Calculated properties

Formula	System	Method	Remark	Isotropic part of the ¹¹⁵In hyperfine tensor [MHz]	¹¹⁵In HFCC (smallest-magnitude principal component) [MHz]	¹¹⁵In hyperfine coupling tensor principal component (intermediate in magnitude) [MHz]	¹¹⁵In hyperfine interaction along the principal axis of strongest coupling [MHz]
reduced-density amorphous InGaZnO4 (ρ = 5.53 g cm⁻³)	In atom (neighbours O at 2.12, 2.16, 2.24 and 2.42 Å; nearest metal Zn at 3.14 Å; 2.63 Å from the defect) with the most spin in its sphere at an O vacancy holding one H (charge 0; as H on metal; the missing O was bonded to 1 In, 1 Ga and 1 Zn; nearest metals Ga at 1.7 Å, Zn at 2.2 Å, In at 2.6 Å, Zn at 3.1 Å and Zn at 3.5 Å)	r2SCAN meta-GGA	not checked against measurements; a learned potential made the glass; this method's Ga and In couplings were 30 to 70% too small in two measured radicals; the isotropic part lacks core polarization; this form is never the stable one in HSE06	6338	6249	6257	6508
amorphous InZnO_x (In/Zn = 1/1)	In atom (neighbours O at 2.12, 2.15, 2.16, 2.18 and 2.23 Å; nearest metal Zn at 3.01 Å; 4.53 Å from the defect) at an O vacancy holding one H (charge 0; as H on metal; the missing O was bonded to 1 In and 2 Zn; nearest metals Zn at 1.6 Å, In at 2.1 Å, Zn at 2.3 Å, In at 2.9 Å and Zn at 3.4 Å)	HSE06 on r2SCAN geometries	not checked against measurements; a learned potential made the glass; this method's Ga and In couplings were 30 to 70% too small in two measured radicals; the isotropic part lacks core polarization; this form is never the stable one in HSE06	78.8	73.0	73.4	90.0
amorphous multicomponent oxide with In, Ga and Zn cations in a mole ratio of 1:1:2	In atom (neighbours O at 2.10, 2.12, 2.23, 2.24 and 2.26 Å; nearest metal Ga at 3.11 Å; 1.98 Å from the defect) at an O vacancy with one H 3.6 Å away (charge 0; as H on metal; the missing O was bonded to 1 In, 1 Ga and 2 Zn; the metals nearest to the vacant site are In at 2.0 Å, In at 2.0 Å, Zn at 2.1 Å, Ga at 2.6 Å and Zn at 3.3 Å)	HSE06 on r2SCAN geometries	not checked against measurements; a learned potential made the glass; it may ionize in a larger cell; this method's Ga and In couplings were 30 to 70% too small in two measured radicals; the isotropic part lacks core polarization; this form is never the stable one in HSE06	1479	1435	1442	1559